[r2SCAN meta-GGA] V2MoSi in Ama2: formation enthalpy = -0.52 eV per atom
[r2SCAN meta-GGA] Hf4Zn2Al5 in P2/m: formation enthalpy = -0.37 eV per atom
[r2SCAN meta-GGA] Ti2PtAs2 in P63/mmc: formation enthalpy = -0.72 eV per atom
[r²SCAN+rVV10] cesium scandium neptunium selenide CsScNpSe5 in Cmcm, No. 63: formation enthalpy = -1.60 eV per atom
[r2SCAN meta-GGA] Ni-Cu-Al compound Ni15CuAl4 in P4/mmm, No. 123: formation enthalpy = -0.32 eV per atom
[r²SCAN+rVV10] potassium neptunium plutonium sulfide K2NpPuS4 in P2/m, No. 10: formation enthalpy = -1.97 eV per atom
[r2SCAN meta-GGA] zirconium copper tin carbide Zr4CuSnC2 in P-6m2, No. 187: formation enthalpy = -0.66 eV per atom
[r²SCAN+rVV10] lithium niobium bromide LiNbBr6 in R-3, No. 148: formation enthalpy = -1.16 eV per atom
[r2SCAN meta-GGA] Ba5(O2)(PO4)3 in P63/m, No. 176: formation enthalpy = -2.94 eV per atom
[r²SCAN+U+rVV10] tungsten thiotetrachloride (WSCl4) in P-1, No. 2: formation enthalpy = -0.80 eV per atom
[r2SCAN meta-GGA] sodium strontium ruthenium oxide NaSrRuO4 in I4mm, No. 107: formation enthalpy = -1.91 eV per atom
[r2SCAN meta-GGA] calcium copper ruthenium oxide Ca2CuRuO6 in P21/c, No. 14: formation enthalpy = -1.93 eV per atom
[r2SCAN meta-GGA] zirconium nickel boride ZrNi5B2 in Immm, No. 71: formation enthalpy = -0.46 eV per atom
[r²SCAN+rVV10] calcium silver bismuth antimonide Ca2Ag2BiSb in Pm, No. 6: formation enthalpy = -0.68 eV per atom
[r2SCAN meta-GGA] barium samarium technetium nitride BaSmTcN4 in P21/m, No. 11: formation enthalpy = -0.97 eV per atom
[r²SCAN+rVV10] sodium plutonium chloride NaPuCl5 in C2/c, No. 15: formation enthalpy = -2.13 eV per atom
[r2SCAN meta-GGA] LiAm(CO3)2 in C2/c, No. 15: formation enthalpy = -2.17 eV per atom
[r²SCAN+rVV10] cadmium beryllium telluride CdBeTe2 in Cm, No. 8: formation enthalpy = -0.45 eV per atom
[r2SCAN meta-GGA] Sc-Mg-Ir-Ga compound ScMgIr4Ga2 in P4/mmm, No. 123: formation enthalpy = -0.70 eV per atom
[r2SCAN meta-GGA] CaNiPN in P4/nmm, No. 129: formation enthalpy = -1.10 eV per atom
[r²SCAN+rVV10] potassium protactinium neptunium sulfide K2PaNp2S6 in C2/m, No. 12: formation enthalpy = -1.92 eV per atom
[r2SCAN meta-GGA] Mg5Ni6Si in Immm: formation enthalpy = -0.21 eV per atom
[r2SCAN meta-GGA] La-Pt-Ag-Zn compound La2Pt3AgZn4 in P-4m2, No. 115: formation enthalpy = -0.74 eV per atom
[r²SCAN+rVV10] C10H13N2O7Re in P-1, No. 2: formation enthalpy = -0.57 eV per atom
[r2SCAN meta-GGA] Pd-Au compound PdAu2 in I4/mmm, No. 139: formation enthalpy = -0.09 eV per atom
[r2SCAN meta-GGA] Ba-Cu-Zn compound Ba2CuZn2 in C2/m, No. 12: formation enthalpy = -0.12 eV per atom
[r2SCAN meta-GGA] rock-salt lithium hydride: formation enthalpy = -0.47 eV per atom [measured: formation enthalpy -0.471 eV/atom (298 K, second-law value, Knudsen effusion mass spectrometry)]
[r2SCAN meta-GGA] MgCm2IrO6 in P21/c, No. 14: formation enthalpy = -2.65 eV per atom
[r2SCAN meta-GGA] yttrium iron arsenide Y6FeAs2 in Pmc21, No. 26: formation enthalpy = -0.70 eV per atom
[r²SCAN+U+rVV10] Rb3Cu2HgCl9 in P-3m1: formation enthalpy = -1.35 eV per atom
[r2SCAN meta-GGA] Ba2La2Mg2TiWO12 in P-3m1, No. 164: formation enthalpy = -3.24 eV per atom
[r2SCAN meta-GGA] Mg-Ag-Ga compound Mg6AgGa5 in Cmmm, No. 65: formation enthalpy = -0.13 eV per atom